DFT results

[SOGGA] intermetallic TiIn, (001)-oriented film, ~10 Å thick ({10-10} of the parent hexagonal lattice), outermost In replaced by Ga: magnetic moment = 0.47 μ_B/atom